Calculated properties

C2 Hf2 Nb3 (I4/mmm, no. 139); DFT (r2SCAN); formation energy: -0.6 eV per atom
C2 Ti1 W1 (R3m, no. 160); DFT-PBEsol; formation energy: -0.6 eV per atom
Mg1 O6 W1 Zn2 (R3, no. 146); DFT (r2SCAN); formation energy: -2.2 eV per atom
MgHfNb7C6As4 (Pm); DFT (r2SCAN); formation energy: -0.6 eV per atom
Al31 As31 Po1 Zn1 (R3m, no. 160); r2SCANh; formation energy: -0.6 eV per atom
Cs1 N3 O2 Sc4 (R-3m, no. 166); r2SCAN+rVV10; formation energy: -2.5 eV per atom
O9 Th2 V2 (Cmce, no. 64); r2SCAN+U; formation energy: -3.2 eV per atom
K3Mo4O12 (R-3); r2SCAN+U; formation energy: -2.1 eV per atom
Ag2 F30 Hg4 Ni3 (R-3, no. 148); r2SCAN+rVV10; formation energy: -1.4 eV per atom
Al1 Ga1 Mg1 N4 Sn1 (I-4, no. 82); DFT (r2SCAN); formation energy: -0.8 eV per atom
C1 Tl2 Zr2 (P-3m1, no. 164); DFT (r2SCAN); formation energy: -0.5 eV per atom
magnesium telluride (Pa-3, no. 205); r2SCAN+rVV10; formation energy: -0.9 eV per atom [expt.: MgTe (wurtzite (B4), P63mc): formation enthalpy = -208 kJ/mol (298 K)]